Calculated properties

Q: What does r2SCAN+rVV10 give for the reaction O-Hf(C5H5)(NMe2)2* + OH → O-Hf(C5H5)(NMe2)(NMeCH2)* + H2O (hydrogen abstraction by a radical; following O-H* + HfCp(NMe2)3 → O-Hf(C5H5)(NMe2)2* + HNMe2; the grafted Hf is bonded to one O of the surface) on α-cristobalite SiO2(101) terminated by 4.9 non-geminal single silanol groups per nm² (A = 1.63 nm² per surface cell)?
A: The zero-point vibrational energy (ZPVE) correction to the reaction energy between separated reactants and separated products is -0.03 eV.

Task: estimate the r2SCAN+rVV10 result for the etch step *RuO + *Cl → RuOCl(g) (the Ru is an adatom, and takes Cl from the terrace) on Ru(0001) at a terrace loading of 4.0 Cl/nm² (surface area of 1.01 nm² per cell) (remark: a structure isn't fully relaxed; the open-shell product is less sure).
Answer: zero-point correction to the reaction energy to the separated products -0.04 eV

Q: What does r2SCAN+rVV10 give for the etch step ClF3(g) → ClF (near the surface, with no covalent bond to it) + F (on 1 Hf and 1 O) + F (on 2 Hf) (ClF3 breaking its Cl-F bond) on unmodified (001) face of monoclinic-phase HfO2 (surface area of 1.06 nm² per cell) (remark: the surface is metastable, as it has a lower form)?
A: The zero-point correction to ΔEr, infinitely separated reactants to product is -0.01 eV.

Q: What does r2SCAN+rVV10 give for the reaction Cl* + H* → HCl(g) (recombinative desorption) at neighbouring atoms of two dimers in one row (Ge-Cl and Ge-H) on otherwise H-covered Si(001)-2×1, with its top two layers of Ge (A = 2.36 nm² per surface cell)?
A: The zero-point energy correction to the reaction energy to the separated products is -0.06 eV.

Q: What does r2SCAN+rVV10 give for the ligand transfer F* + BCl3 → Cl* + BFCl2, which hands Cl to a top Al atom (originally bonded to 6 F; already with 2 Cl in place of as many F) on α-AlF3(01-12) at its sixfold-coordinated site (surface area of 1.92 nm² per cell) (remark: the product has a lower form)?
A: The zero-point vibrational energy correction to the overall reaction energy, separated reactants to separated products is -0.01 eV.

Task: estimate the r2SCAN+rVV10 result for the etch step (*Si)2(*SiH)SiH + F2(g) → (*Si)2SiHF + *SiHF (F2 breaking the Si-Si dimer bond; doped with P; P in place of a subsurface Si, two bonds from the site) on Si(100)(2×1)-H, one H atop each dimer atom (surface area of 1.18 nm² per cell).
Answer: zero-point correction to ΔEr, infinitely separated reactants to product 0.09 eV

Q: What does r2SCAN+rVV10 give for the reaction Cl* + H* → HCl(g) (recombinative desorption) at an atom of a step's edge and the lower terrace's nearest (Si-Cl and C-H) on otherwise H-terminated 4H-SiC(000-1) with bilayer steps (A = 2.62 nm² per surface cell)?
A: The zero-point energy correction to the reaction energy to the separated products is -0.18 eV.

Task: estimate the r2SCAN+rVV10 result for the reaction Al-O + H2 → Al-H + H-O of one molecule with one Al-O bond in Al2O3 with an amorphous structure (attack at the Al of one AlO5 unit, 1.83 Å bond taken as typical, leaving O shared by 3 Al at 98° and 107° to this bond) (remark: a learned potential made the glass; other bonds change too).
Answer: ZPE correction to ΔE_rxn (relative to the separated gas molecule and glass) 0.30 eV

Task: estimate the r2SCAN+rVV10 result for the reaction Si-O + HCl → Si-Cl + H-O of one molecule with one Si-O bond in H-free amorphous silicon oxycarbide with 9 at.% C (Si42C10O64 model) (one bond chosen as representative, 1.63 Å long, coordination 4 O at the attacked Si and 2 Si at the leaving O, angle at that O 134°) (remark: the glass is a bond-switching model; the attacked bond doesn't fully break).
Answer: ZPE correction to ΔE_rxn (relative to the separated gas molecule and glass) 0.16 eV

Q: What does r2SCAN+rVV10 give for the etch step XeF2(g) → F (on 2 Cu) + XeF (on 2 Cu) (XeF2 breaking its Xe-F bond) on clean Cu(100) surface (surface area of 1.01 nm² per cell)?
A: The zero-point correction to ΔEr, infinitely separated reactants to product is -0.01 eV.

Q: What does r2SCAN+rVV10 give for the reaction H* + H* → H2(g) (recombinative desorption) at neighbouring atoms of two dimers in one row (Si-H and Si-H) on Si(001)-(2×1), otherwise clean, 1 subsurface As atom under the site (A = 2.36 nm² per surface cell) (remark: a bare dimer is flat rather than buckled in some state)?
A: The zero-point energy correction to the reaction energy to the separated products is -0.16 eV.

Task: estimate the r2SCAN+rVV10 result for the etch step *ZrBr + HBr(g) → *ZrBr-Br + H (on 1 O) (HBr splitting its H-Br bond; once the site has reacted with 1 HBr) on bare monoclinic ZrO2(-111) (1.33 nm² cell) (remark: other bonds change too; the product isn't quite the equation's).
Answer: zero-point correction to ΔEr, infinitely separated reactants to product 0.14 eV

Q: What does r2SCAN+rVV10 give for the etch step *AlCl + *Cl → AlCl2(g) (the Al is an adatom, and takes Cl from the terrace) on Al(111) at a terrace loading of 5.4 Cl/nm² (surface area of 1.10 nm² per cell) (remark: another form of the site takes a further ligand with no barrier; the open-shell product is less sure)?
A: The zero-point correction to the reaction energy to the separated products is -0.02 eV.

Task: estimate the r2SCAN+rVV10 result for the etch step *PtCl3 + *Cl → PtCl4(g) (the Pt is an adatom, and takes Cl from the terrace) on Pt(111) with 3.7 Cl per nm² on its terrace (1.07 nm² cell) (remark: its electronic state is in doubt; the open-shell product is less sure).
Answer: zero-point correction to the reaction energy to the separated products -0.02 eV

Q: What does r2SCAN+rVV10 give for the etch step *NH + HBr(g) → Br (held as an anion, near the surface but with no covalent bond to it) + *NH-H (HBr splitting its H-Br bond) on AlN(10-10), with one NH2 on each top Al and one H on each top N (surface area of 0.93 nm² per cell) (remark: other bonds change too)?
A: The zero-point correction to ΔEr, infinitely separated reactants to product is 0.16 eV.

Q: What does r2SCAN+rVV10 give for the reaction Zr-O + H2O → Zr-OH + H-O of one molecule with one Zr-O bond in Zr2Al2O7 with an amorphous structure (breaking one 2.18 Å bond, chosen for its low saddle-point energy, between an attacked Zr with 6 O ligands and a leaving O linking 3 Zr at 104° and 133° to the bond) (remark: a learned potential made the glass; other bonds change too; the attacked bond doesn't fully break)?
A: The ZPE correction to ΔE_rxn (relative to the separated gas molecule and glass) is 0.13 eV.

Q: What does r2SCAN+rVV10 give for the etch step *RhCl + *Cl → RhCl2(g) (the Rh is an adatom, and takes Cl from the terrace) on Rh(111) with 6.0 Cl per nm² on its terrace (0.99 nm² cell) (remark: another form of the site takes a further ligand with no barrier; other bonds change too; r2SCAN+rVV10's magnetism here may be an artefact; the open-shell product is less sure)?
A: The zero-point correction to the reaction energy to the separated products is -0.02 eV.

Task: estimate the r2SCAN+rVV10 result for the reaction Cl* + H* → HCl(g) (recombinative desorption) at neighbouring atoms of two dimers in one row (Si-Cl and Si-H) on otherwise H-covered Si(001)-2×1, with one Ga atom just under the site (2.36 nm² cell).
Answer: zero-point energy correction to the reaction energy to the separated products -0.06 eV

Q: What does r2SCAN+rVV10 give for the reaction O-H* + O-GaMe2* → (O)2GaMe* + CH4 (later ligand exchange; following O-H* + GaMe3 → O-GaMe2* + CH4; the grafted Ga is bonded to one O and one OH of the surface) on hydroxylated bixbyite In2O3(111), with 3.4 bridging OH per nm² (1.78 nm² cell) (remark: may be largely strain)?
A: The zero-point energy correction to the reaction energy to the separated products is -0.07 eV.